First-principles data

1. Ba(SeH)2 (C2/c): DFT-HSE06 theoretical energy band gap 3.36 eV